First-principles data

rhombohedral Ta2V3W (R-3m), -1% biaxial strain in the (11-20) plane / DFT (r2SCAN) / calculated bandgap 0.0 eV
monoclinic C14H8Se2 (P21/c), -1% biaxial strain in the (100) plane / r2SCAN+rVV10 / calculated bandgap 2.5 eV
BiAlH6 (Fm-3m) / hybrid DFT (HSE06) / calculated bandgap 0.0 eV
rhombohedral SrBr2 (R-3m) / hybrid DFT (HSE06) / calculated bandgap 5.5 eV